{"compound": "GeO2", "space_group": "I-4m2", "method": "r2SCAN+D3(BJ)", "hole mass (harmonic mean over directions) [m_e]": 4.870}
{"compound": "AlB2N2P", "space_group": "P3m1, #156", "method": "DFT (PBE)", "remark": "doubtful", "hole mass (harmonic mean over directions) [m_e]": 0.380}
{"compound": "rocksalt SrTe", "space_group": "Fm-3m, #225", "system": "+1.6% equibiaxial strain in (001)", "method": "DFT (PBEsol)", "hole mass (harmonic mean over directions) [m_e]": 0.335, "energy relative to the unstrained cell [meV/atom]": 5.175, "mean in-plane stress, positive in tension [GPa]": 1.358}
{"compound": "CdVAsO6", "space_group": "P-1, #2", "method": "DFT-LDA", "remark": "doubtful", "hole mass (harmonic mean over directions) [m_e]": 1.282}
{"compound": "CaMg2AsBi", "space_group": "P3m1, #156", "method": "PBEsol+D3(BJ)", "hole mass (harmonic mean over directions) [m_e]": 0.155}
{"compound": "Zr2S3Se", "space_group": "P3m1, #156", "method": "PBE+D3(BJ)", "hole mass (harmonic mean over directions) [m_e]": 0.304}
{"compound": "NaZnCO3F", "space_group": "P-6m2, #187", "system": "under an applied pressure of 6 GPa", "method": "DFT-LDA", "remark": "doubtful", "hole mass (harmonic mean over directions) [m_e]": 2.490}
{"compound": "ZrSiC2", "space_group": "P3m1", "method": "RPBE", "hole mass (harmonic mean over directions) [m_e]": 0.827}
{"compound": "Hf2SnPtS8", "space_group": "P2/m, #10", "method": "revPBE", "hole mass (harmonic mean over directions) [m_e]": 0.664}
{"compound": "Ga8PAs6Sb", "space_group": "Pmm2, #25", "method": "PBEsol+D3(BJ)", "hole mass (harmonic mean over directions) [m_e]": 0.071}
{"compound": "SrMgTe4", "space_group": "P2_1/c, #14", "method": "DFT (PBE)", "remark": "doubtful", "hole mass (harmonic mean over directions) [m_e]": 0.764}
{"compound": "SrBaHf2O6", "space_group": "P4/mmm, #123", "method": "DFT (PBE)", "remark": "doubtful", "hole mass (harmonic mean over directions) [m_e]": 1.271}
{"compound": "GaAlO3", "space_group": "R3c, #161", "method": "DFT (PBE)", "hole mass (harmonic mean over directions) [m_e]": 1.500}
{"compound": "cotunnite-type SrH2", "system": "-2.4% equibiaxial strain in (001)", "method": "RPBE", "hole mass (harmonic mean over directions) [m_e]": 2.986}
{"compound": "PbAl2HfO6", "space_group": "P4/mmm, #123", "system": "at the lattice parameters of BaAl2HfO6", "method": "rev-vdW-DF2", "hole mass (harmonic mean over directions) [m_e]": 2.184}
{"compound": "beta-Si3N4", "space_group": "P6_3/m, #176", "system": "-2% uniaxial strain parallel to [1-100]", "method": "DFT (PBE)", "hole mass (harmonic mean over directions) [m_e]": 1.027, "energy relative to the unstrained cell [meV/atom]": 4.125, "uniaxial stress, positive in tension [GPa]": -6.107}
{"compound": "Ga2Al3As5", "space_group": "I-4m2, #119", "system": "-0.8% equibiaxial strain in (001)", "method": "DFT (PBE)", "hole mass (harmonic mean over directions) [m_e]": 0.163, "energy relative to the unstrained cell [meV/atom]": 1.087, "mean in-plane stress, positive in tension [GPa]": -0.879}
{"compound": "cubic CsSnBr3", "system": "+1% uniaxial strain parallel to [110]", "method": "PBE+D3(BJ)", "hole mass (harmonic mean over directions) [m_e]": 0.051, "energy relative to the unstrained cell [meV/atom]": 0.196, "uniaxial stress, positive in tension [GPa]": 0.172}
{"compound": "InGaO3", "space_group": "Cm, #8", "method": "DFT (PBEsol)", "hole mass (harmonic mean over directions) [m_e]": 1.880}
{"compound": "ScPb2NbO6", "space_group": "Amm2, #38", "system": "-1.5% equibiaxial strain in (001)", "method": "r2SCAN meta-GGA", "hole mass (harmonic mean over directions) [m_e]": 0.597, "energy relative to the unstrained cell [meV/atom]": 5.609, "mean in-plane stress, positive in tension [GPa]": -4.088}
{"compound": "InGaAl2O6", "space_group": "R3", "method": "DFT (PBEsol)", "hole mass (harmonic mean over directions) [m_e]": 1.782, "shear modulus (Hill average) [GPa]": 99.91, "Young's modulus (Hill average) [GPa]": 258.4, "elastic constant C11 [GPa]": 382.7, "elastic constant C12 [GPa]": 159.9}
{"compound": "Mg2GeSiO6", "space_group": "R3, #146", "system": "-0.5% equibiaxial strain in (0001)", "method": "DFT (PBEsol)", "hole mass (harmonic mean over directions) [m_e]": 2.039, "energy relative to the unstrained cell [meV/atom]": 0.766, "mean in-plane stress, positive in tension [GPa]": -2.437}
{"compound": "GeSi2O6", "space_group": "C222, #21", "system": "+2% equibiaxial strain in (100)", "method": "DFT (PBEsol)", "remark": "doubtful", "hole mass (harmonic mean over directions) [m_e]": 2.629}
{"compound": "Sr2MgGe2O7 melilite", "method": "rSCAN", "remark": "doubtful", "hole mass (harmonic mean over directions) [m_e]": 6.331}